Simulation summary

Formula  Space group  Case  Theory  Result
γ-CuTi  P4/nmm  shear strain of +0.75% between the [001] and [100] directions  MS1  average DOS within approximately ±0.2 eV of the Fermi level 0.586 states/eV per atom; avg. Fermi velocity vF 3.797 10⁵ m/s
η-Sn4Au  Ccce  uniaxial strain ε = +1% along [010]  WC  average DOS within approximately ±0.2 eV of the Fermi level 0.450 states/eV per atom
Ni2HfSi2  I4/mmm  uniaxial strain ε = -1.5% along [100]  r2SCAN meta-GGA  average DOS within approximately ±0.2 eV of the Fermi level 0.503 states/eV per atom; elastic strain energy 1.774 meV/atom; uniaxial stress (+ tensile, − compressive) -2.715 GPa
In6CuNi2Pd  Pm  -  DFT (PBEsol)  average DOS within approximately ±0.2 eV of the Fermi level 0.258 states/eV per atom
ThFe2Si2  I4/mmm  -3.6% uniaxial strain along [100]  optB86b-vdW  average DOS within approximately ±0.2 eV of the Fermi level 0.642 states/eV per atom
Ta6GeSb  Pm-3  -  r2SCAN meta-GGA  average DOS within approximately ±0.2 eV of the Fermi level 0.842 states/eV per atom
Al5Rh4Nb  P4/mmm  -  mTASK  average DOS within approximately ±0.2 eV of the Fermi level 0.262 states/eV per atom
Bi2AuPd  P-3m1  at 2 GPa  r2SCAN meta-GGA  average DOS within approximately ±0.2 eV of the Fermi level 0.408 states/eV per atom; avg. Fermi velocity vF 7.762 10⁵ m/s; VRH shear modulus G 23.21 GPa; polycrystalline Young's modulus (Hill) 64.60 GPa; elastic constant C11 125.2 GPa; elastic constant C12 94.34 GPa